According to r²SCAN, Ti2Ni2AlSb (titanium nickel aluminum antimonide) (space group I-42d) has a mean net atomic charge of Ti from Bader analysis of 1.38 e, a mean net atomic charge of Ni from Bader analysis of -1.89 e, a mean net atomic charge of Al from Bader analysis of 1.48 e and a mean net atomic charge of Sb from Bader analysis of -0.47 e. According to r2SCAN+U, Ba5Ti4MoO15 (space group Cmmm) has a mean net atomic charge of Ba from Bader analysis of 1.57 e, a mean net atomic charge of Ti from Bader analysis of 2.36 e, a mean net atomic charge of Mo from Bader analysis of 2.32 e and a mean net atomic charge of O from Bader analysis of -1.31 e. According to r²SCAN, KRu4O8 (potassium ruthenium oxide) (space group I4/m) has a mean net atomic charge of K from Bader analysis of 0.88 e, a mean net atomic charge of Ru from Bader analysis of 1.77 e and a mean net atomic charge of O from Bader analysis of -1.00 e. At the r²SCAN level, La3Cu3Zn8 intermetallic (space group Immm) shows a mean net atomic charge of La from Bader analysis of 1.36 e, a mean net atomic charge of Cu from Bader analysis of -0.36 e and a mean net atomic charge of Zn from Bader analysis of -0.38 e. At the r²SCAN level, Ti2CuGa2 intermetallic (space group P4/mbm) shows a mean net atomic charge of Ti from Bader analysis of 1.26 e, a mean net atomic charge of Cu from Bader analysis of -0.66 e and a mean net atomic charge of Ga from Bader analysis of -0.93 e. At the r2SCAN+U+rVV10 level, KDyVCl6 (potassium dysprosium vanadium chloride) (space group P-31c) shows a mean net atomic charge of K from Bader analysis of 0.87 e, a mean net atomic charge of Dy from Bader analysis of 2.13 e, a mean net atomic charge of V from Bader analysis of 1.45 e and a mean net atomic charge of Cl from Bader analysis of -0.74 e. According to r²SCAN, La2Au3Al4Sn intermetallic (space group P-4m2) has a mean net atomic charge of La from Bader analysis of 1.53 e, a mean net atomic charge of Au from Bader analysis of -2.64 e, a mean net atomic charge of Al from Bader analysis of 1.48 e and a mean net atomic charge of Sn from Bader analysis of -1.07 e. At the r²SCAN level, BaCdGe (space group P63/mmc) shows a mean net atomic charge of Ba from Bader analysis of 1.29 e, a mean net atomic charge of Cd from Bader analysis of -0.13 e and a mean net atomic charge of Ge from Bader analysis of -1.16 e. At the r2SCAN+rVV10 level, Rb5CuO2Te (space group P4/mmm) shows a mean net atomic charge of Rb from Bader analysis of 0.77 e, a mean net atomic charge of Cu from Bader analysis of 0.29 e, a mean net atomic charge of O from Bader analysis of -1.33 e and a mean net atomic charge of Te from Bader analysis of -1.48 e. At the r²SCAN level, SrCaRu2Si4 (strontium calcium ruthenium silicide) (space group Pm) shows a mean net atomic charge of Sr from Bader analysis of 1.32 e, a mean net atomic charge of Ca from Bader analysis of 1.38 e, a mean net atomic charge of Ru from Bader analysis of -1.21 e and a mean net atomic charge of Si from Bader analysis of -0.07 e. According to r²SCAN, SrIn (space group Fdd2) has a mean net atomic charge of Sr from Bader analysis of 1.28 e and a mean net atomic charge of In from Bader analysis of -1.28 e. According to r2SCAN+rVV10, Rb2ZrSeS2 (space group Cmcm) has a mean net atomic charge of Rb from Bader analysis of 0.82 e, a mean net atomic charge of Zr from Bader analysis of 2.07 e, a mean net atomic charge of Se from Bader analysis of -1.20 e and a mean net atomic charge of S from Bader analysis of -1.26 e.